{"formula": "BaCa5Ga2O2", "sg": "I4/mmm, No. 139", "xc": "HSE06", "remark": "doubtful: the cell and its end members may not have kept one structure", "energy of mixing ΔE_mix (reference states: Ca3GaO and Ba3GaO, both in space group Pm-3m) [meV per atom]": 27.38}